First-principles data

ordered AlSb$_{0.5}$As$_{0.5}$ in P-4m2, F-on-Sb substitution, chemically ordered alloy, elemental reservoirs (Δμ$_i$ = 0 for all species) by r2SCAN+rVV10 with HSE06 band edges (remark: not checked against measurements) -> formation energy with the Fermi level at midgap -2.65 eV, stable charge state q at midgap E$_F$ 0.00 e
ordered Ga$_{0.875}$Al$_{0.125}$As in F-43m, Au-on-Al substitution, chemically ordered alloy, elemental reservoirs (Δμ$_i$ = 0 for all species) by HSE06 (remark: not checked against measurements) -> formation energy with the Fermi level at midgap 2.59 eV, stable charge state q at midgap E$_F$ -1 e, formation energy E$_f$ of the defect with charge 0 for a Fermi level at the top of the valence band 2.88 eV, formation energy E$_f$ of the defect with charge -1 for a Fermi level at the top of the valence band 3.34 eV, formation energy E$_f$ of the defect with charge -2 for a Fermi level at the top of the valence band 4.22 eV
stibnite S$_3$Sb$_2$ in Pnma, Au-on-Sb substitution, 4c site, 6 sulfur neighbours, average distance 2.84 Å, chemical potentials fixed at the pure-element values by HSE06 (remark: not checked against measurements) -> formation energy with the Fermi level at midgap 1.05 eV, stable charge state q at midgap E$_F$ -2 e, formation energy E$_f$ of the defect with charge +2 for a Fermi level at the top of the valence band 0.66 eV, formation energy E$_f$ of the defect with charge 0 for a Fermi level at the top of the valence band 1.35 eV, formation energy E$_f$ of the defect with charge -2 for a Fermi level at the top of the valence band 2.89 eV
Dy$_2$O$_3$ in Ia-3, vanadium-on-Dy substitution, at the 24d position, 6 × O at ⟨d⟩ = 2.28 Å, all Δμ = 0 relative to the elements by rev-vdW-DF2 with HSE06 band edges (remark: the guest's 4f shell is frozen; not checked against measurements) -> formation energy with the Fermi level at midgap 3.72 eV, stable charge state q at midgap E$_F$ 1 e